| formula | symmetry | case | method | remark | result |
|---|---|---|---|---|---|
| fcc Cu(111) / 3 atomic planes of Ta-terminated WC-type TaN(0001) / fcc Cu(111) junction | - | layers given from bottom to top, coincidence supercell of 4:3:4 surface cells, strain ≤ 0.4%, close-packed directions rotated by 30° then 30° from one crystal to the next, leads in twin orientation | r2SCAN + Landauer transport | this method missed its lab check on sharp joins of pure metals; an idealized interface | ASR (area-specific resistance) 1.91 fΩ m²; mean electron reflection probability 68.1 %; conductance per area from the Landauer formula 0.3573 ×10¹⁵ S/m² |
| 4H-SiC | - | O in an interstitial position, 4H polytype, charge +1, spin 1/2, about Cs symmetry, nucleus: Si with 4 C at 1.81 to 1.87 Å, 1.81 Å from the atom with the most spin, mean of 2 alike | PBEsol on HSE06 geometries | - | local spin population from Voronoi analysis 0.012 electrons |
| wurtzite GaN containing 8.33 at.% yttrium relative to total cations | - | zero external stress, single Ga44Y4N48 SQS cell, concerted ferroelectric switching via layered hexagonal geometry | HSE06 on r2SCAN+rVV10 geometries | - | calculated band-gap energy (at the transition state) 2.57 eV |
| gaseous phosphorus trifluoride (PF3) | - | P atom (bonded to 3 F), isolated molecule | RPBE ΔSCF on r2SCAN+rVV10 geometries | - | binding energy Eb of the phosphorus 2p3/2 level with respect to the vacuum level on a scale anchored to one measured peak 141.53 eV; shift in P 2p3/2 core ionisation energy relative to phosphorus attached to 3 H in PH3 gas 4.49 eV |
| wurtzite AlN | P63mc | Cl on N's site, charge +2 | r2SCAN | such values missed their lab check, which had only other elements | initial-state Al 2p core-level shift (CLS) in binding energy vs. pristine bulk, mean over 3 atoms 2.3 Å from the defect centre 1.56 eV; initial-state Al 2p core-level shift ΔEB with respect to the perfect crystal for the atom at 2.5 Å from the defect centre 1.46 eV |
| additional Mo atom in porous low-k organosilicate (SiCOH) containing two CH3 groups for every three Si | - | net charge +1, mean of the cells | r2SCAN+rVV10 on r2SCAN geometries | not checked against measurements; the glass is a bond-switching model; an electronic state is unsure; a saddle is unconfirmed; a lower path may be missing | energy barrier to migrate 10 Å from the most stable site 2.46 eV |
| gas-phase dissociative electron attachment e⁻ + SiF3(NEtMe) → SiF3 + NEtMe⁻ | - | - | B2GP-PLYP-D3(BJ)//ωB97X-D3(BJ) | not checked against measurements | thermochemical threshold at 0 K 3.92 eV |
| electron-attachment-induced cleavage of vapor-phase GeCl3(O2CH) into neutral GeCl2(O2CH) and the atomic chlorine anion | - | - | r2SCAN-D4//ωB97X-D3(BJ) | not checked against measurements | thermochemical threshold at 0 K 0.10 eV |
| B4C | No. 8 | F in an interstitial position, chemical potentials referenced to the elemental phases | r2SCAN with HSE06 band edges | a lower state may be missing; not checked against measurements | ΔHf (EF = E_VBM + Eg/2) 0.27 eV; lowest-formation-energy charge state at midgap 1 e |
| W(110) (clean surface) | - | reaction Hf(NMe2)4 → C8H23HfN4* + H* (by C-H scission; Hf(NMe2)4 = tetrakis(dimethylamido)hafnium) at a full inhibitor layer of acetic acid (bound by AcOH → C2H3O2* + ½ H2; 7.4 per nm²), surface cell area 1.48 nm² | rev-vdW-DF2//r2SCAN+rVV10 | not checked against measurements; the inhibitors move aside, over an unknown barrier | apparent activation energy relative to the separated reactants 2.45 eV; Ea from the adsorbed state 2.95 eV; change in transition-state energy due to the inhibitor (inhibited − uninhibited, most favorable site on each) 5.49 eV; energy change of reaction from isolated reactants to adsorbed products 1.27 eV |
| gas-phase reaction CoI2 + H2 → CoHI + HI | - | - | ωB97M(2)//PBE0-D3(BJ) | not checked against measurements; spin-orbit coupling is treated only roughly | enthalpy of reaction at 298 K 177.5 kJ mol⁻¹ |
| gas-phase reaction GeBr → Ge + Br | - | - | ωB97M-V//PBE0-D3(BJ) | - | DH_298 (bond dissociation enthalpy) 324.7 kJ mol⁻¹; reaction free energy at 298 K and 1 bar 299 kJ mol⁻¹; reaction free energy at 500 K and 1 bar 281 kJ mol⁻¹; reaction free energy at 700 K and 1 bar 262 kJ mol⁻¹ |